[GGA-PBEsol] tetragonal ZnInSb in P4/nmm, #129: density = 6.959 g/cm³, mean distance to the nearest neighbour = 2.925 Å, lattice constant a = 3.976 Å, lattice constant c = 9.116 Å, mean distance from the In site to its 9 nearest neighbours = 3.353 Å